rhombohedral CaIn2TiO6 (space group R3), neutral Ti on the In site (TiIn) (site 1 of 2), 40-atom cell, from the pure elements by r²SCAN+D3(BJ)-ATM (remark: doubtful: it includes the strain energy of another functional's geometry) → defect formation energy -3.32 eV